When an In atom (bonded to 5 O; 3.69 Å from the defect) at interstitial H (charge +1; as a hydroxyl; nearest metals Ga at 2.4 Å, Ga at 2.6 Å, Zn at 2.7 Å, Zn at 2.9 Å and In at 3.2 Å) in low-density amorphous InGaZnO4 (4.75 g/cm³) is calculated with r2SCAN meta-GGA (remark: not checked against measurements; a learned potential made the glass; without the cell's charged background, about 0.2 eV higher per unit of positive charge; with the core hole its sign may differ), the In 1s binding energy shift in the initial-state approximation, relative to the In mean in the pristine film is 0.25 eV and the initial-state In 1s core-level binding energy shift relative to the same atom in the defect-free structure is 0.14 eV.
When the reaction O-SiMe3* + Si2Cl6 → O-Si(SiCl3)Cl2* + SiMe3Cl (inhibitor's displacement; following O-H* + SiMe3(NMe2) → O-SiMe3* + HNMe2; the grafted Si is bonded to one O of the surface; SiCl3 = trichlorosilyl) on α-cristobalite SiO2(101) surface with a single-silanol density of 4.9 nm⁻² (surface cell area 1.63 nm²) is calculated with r2SCAN+rVV10, the qB(reacting O, TS) is -1.65 e and the qB(reacting Cl, TS) is -0.73 e.